{"formula": "CH₃NC(CH₂)NCH₃(ads) → CH₃NC(CH₂)NCH₂(ads) + H(ads) on Si-terminated NiSi₂(111)", "xc": "rev-vdW-DF2", "remark": "not checked against measurements", "reaction energy at infinite separation of the adsorbed species [eV]": 0.35}
{"formula": "bare W(110)", "case": "reaction [C7H7N]H* + Hf(NMe2)4 → [C7H7N]Hf(NMe2)3* + HNMe2 (Hf(NMe2)4 = tetrakis(dimethylamido)hafnium) at a full inhibitor layer of p-toluidine (bound by toluidine → C7H8N* + ½ H2; 2.0 per nm²), 1.48 nm² cell", "xc": "r2SCAN+rVV10", "partial charge of the reacting H atom at the transition state from Bader analysis [e]": 0.49, "partial charge of the reacting Hf atom at the transition state from Bader analysis [e]": 2.38}
{"formula": "α-aluminum(III) oxide", "sg": "R3̄c, no. 167", "case": "H interstitial paired with a N-for-O substitution, charge +1, spin 1/2, about C1 symmetry, nucleus: Al with 5 O at 1.83 to 1.94 Å, 1 N at 1.93 Å and 1 H at 2.06 Å, 1.93 Å from the atom with the most spin", "xc": "HSE06", "remark": "the isotropic part lacks core polarization", "²⁷Al isotropic hyperfine coupling constant [MHz]": -18.1, "axial part b of the aluminum-27 hyperfine interaction (A∥ = A_iso + 2b) [MHz]": 1.84}
{"formula": "product-side complex on the gas-phase ligand-exchange pathway from WCl₆ + Zn(C₂H₅)₂ to W(C₂H₅)Cl₅ + Zn(C₂H₅)Cl", "case": "spin singlet", "xc": "ωB97X-D3(BJ)", "d(Zn–Cl) for the bond formed by the reaction [Å]": 2.15, "Zn-Cl Mayer bond order (bond formed by the reaction)": 0.93}
{"formula": "otherwise H-covered Si(110)", "case": "loss peak (mostly the Si-H stretch of SiH bonded to three Si) in the infrared difference spectrum (after less before, reacting groups only, field normal to the surface, 20 cm-1 line width) of the step SiH3Cl(g) → SiH3* + Cl* (at two bonded surface atoms (bare Si and bare Si)), 1.3 nm² cell", "xc": "r2SCAN+rVV10", "remark": "the product may have lower forms", "harmonic frequency ω [cm-1]": 2149}
{"formula": "Ge vacancy close to the interface of a Si₀.₅Ge₀.₅ epilayer pseudomorphically strained to Si(001)", "case": "2.1 Å into the Si0.5Ge0.5 from interface 1, at a site bonded to 2 Ge + 2 Si, Fermi level at the VBM of Si0.5Ge0.5, against Ge", "xc": "r²SCAN", "remark": "one site in one model; not checked against measurements", "defect formation energy E_f for q = 0 [eV]": 3.09, "defect formation energy E_f for q = -1 [eV]": 3.18, "defect formation energy E_f for q = -2 [eV]": 3.40}
{"formula": "a-In–Ga–Zn–O with cation ratio In:Ga:Zn = 1:1:2", "case": "Ga atom (neighbours O at 1.85, 1.88 and 1.90 Å; nearest metal Ga at 3.14 Å; 1.73 Å from the defect) with the most spin in its sphere at an O vacancy (charge +1; the missing O was bonded to 2 Ga and 1 Zn; nearest metals Ga at 1.7 Å, Ga at 2.2 Å, Ga at 3.1 Å, Zn at 3.3 Å and Zn at 3.4 Å)", "xc": "HSE06 on r2SCAN geometries", "remark": "not checked against measurements; a learned potential made the glass; this method's Ga and In couplings were 30 to 70% too small in two measured radicals; the isotropic part lacks core polarization; this form is never the stable one in HSE06", "⁶⁹Ga isotropic hyperfine coupling constant [MHz]": 1529, "smallest-magnitude ⁶⁹Ga A-tensor principal value [MHz]": 1475, "intermediate-magnitude principal value of the ⁶⁹Ga hyperfine tensor [MHz]": 1477, "largest-magnitude ⁶⁹Ga A-tensor principal component [MHz]": 1635}
{"formula": "HCO* dissociation to CH* + O* at the (111) surface of molybdenum", "xc": "optB88-vdW//rev-vdW-DF2", "remark": "not checked against measurements", "reaction energy at infinite separation of the adsorbed species [eV]": -1.49}
{"formula": "β-carborundum", "case": "Si self-interstitial, 3C polytype, charge +1, spin 1/2, about Cs symmetry, nucleus: C with 4 Si at 1.89 to 1.91 Å, 2.68 Å from the atom with the most spin, mean of 2 alike", "xc": "r2SCAN on HSE06 geometries", "remark": "this charge is never the stable one; the state is in doubt", "atomic spin population (Voronoi partitioning) [electrons]": 0.042}
{"formula": "gaseous SnCl3(acac)", "case": "name: (acetylacetonato)trichlorotin", "xc": "r2SCAN-D4//ωB97X-D3(BJ)", "remark": "not checked against measurements", "vertical ionization potential [eV]": 9.27, "adiabatic ionization energy [eV]": 8.89, "EA_v [eV]": 1.04, "EA (adiabatic) [eV]": 2.10, "anion vertical electron detachment energy (VEDE) [eV]": 3.23}
{"formula": "antiparallel 2L HfS₂ at the AbC AcB → AbC BaC sliding midpoint", "case": "layers pressed together at 8 GPa, registry given from bottom to top, anions as capital letters", "xc": "HSE06-D3(BJ) on r2SCAN+rVV10 geometries", "remark": "not checked against measurements; sensitive to the layer spacing, which this method didn't relax", "relative enthalpy H_rel (reference: AbC AcB stacking) [meV per unit cell]": 63.11}
{"formula": "(1̄11) facet of monoclinic Hf₀.₅Zr₀.₅O₂ (space group P21/c)", "case": "with water at a chemical potential of -1.0 eV from a free molecule's energy at 0 K, lowest termination found", "xc": "r2SCAN+rVV10", "remark": "not checked against measurements", "water coverage [H2O per nm²]": 6.8}
{"formula": "wurtzite GaN with 25% Sc on the cation sublattice, the Sc atoms filling neighboring basal planes in turn", "case": "homogeneous ferroelectric switching via the layered hexagonal (h-BN-like) state, Ga₃₆Sc₁₂N₄₈ supercell, zero external stress", "xc": "r2SCAN+rVV10", "remark": "this method missed its lab check; real films switch at far lower fields", "homogeneous-switching coercive field from the path's steepest slope, forward [MV/cm]": 36.9, "backward intrinsic coercive field (maximum-slope estimate from the switching path) [MV/cm]": 36.9}
{"formula": "amorphous TiO₂ surface bearing 4.1 OH groups per nm²", "case": "3-hexyne adsorbed, 1.46 nm² supercell", "xc": "r2SCAN+rVV10", "remark": "one patch of a glass that a learned potential made", "minimum interatomic distance between C of the adsorbed molecule and H of the substrate surface [Å]": 2.14, "net Bader charge of the adsorbed molecule [e]": 0.05}
{"formula": "HfF4(100)", "case": "reaction Hf* + 4 F* + 3 HNMe2(g) → Hf vacancy + HfF(NMe2)3(g) + 3 HF(g) at a top Hf atom (originally bonded to 6 F), 1.52 nm² cell", "xc": "rev-vdW-DF2//r2SCAN+rVV10", "remark": "r2SCAN+rVV10 missed its lab check on which materials etch", "total reaction energy per atom removed [eV]": 6.00}
{"formula": "fcc Cu(111)/Cu(111) interface with 7.5 × 10¹⁴ Cl atoms/cm² between the two sides", "case": "stacking from bottom to top, close-packed rows parallel, leads aligned", "xc": "LAK + Landauer transport", "remark": "the same calculation in r2SCAN missed its lab check on sharp joins of pure metals; an idealized interface", "area-specific resistance [fΩ m²]": 4.34, "mean electron reflectance [%]": 82.9, "Landauer G/A [×10¹⁵ S/m²]": 0.1910}